Simulation summary

Ni(EtCp)2 adsorbed on Al/Ni-terminated NiAl(110) precovered with 21.9 Ni per nm², 1.64 nm² cell
functional: rev-vdW-DF2
remark: the program warned about an electronic state
shortest bond from adsorbate C to surface Ni: 2.02 Å
longest C-C bond length within the adsorbate: 1.53 Å
longest Ni-C bond length within the adsorbate: 2.25 Å

In(CH3)3 on bare Ni(100), adsorbed as the whole molecule, 1.04 per square nanometre
functional: r2SCAN+rVV10
remark: at best metastable, as a reacted form is lower in r2SCAN+rVV10
shortest bond from adsorbate C to surface Ni: 2.39 Å
largest change in C-H bond length on adsorption: 0.023 Å
largest change in In-C bond length on adsorption: -0.015 Å